Computed values

At the r2SCAN on HSE06 geometries level, Co on Y's site in cubic Y2O3 (Ia-3) (charge -2, spin 1, on the Y site with 6 O at a mean 2.28 Å, about C1 symmetry, nucleus: Y with 6 O at 2.21 to 2.36 Å, 3.26 Å from the atom with the most spin) (remark: hardly checked against measurements for such a metal; the isotropic part lacks core polarization) shows a ⁸⁹Y isotropic hyperfine coupling constant of 1.94 MHz and an anisotropic ⁸⁹Y hyperfine parameter b (A∥ = a + 2b) of 0.36 MHz.